First-principles data

## Y atom occupying an Pd site in amorphous Pd₈₀Si₂₀, mean across local environments, one per site
PBEsol on r2SCAN geometries results
remark: not checked against measurements; a learned potential made the glass
substitutional defect formation energy (bulk Y and bulk Pd reservoirs): -1.59 eV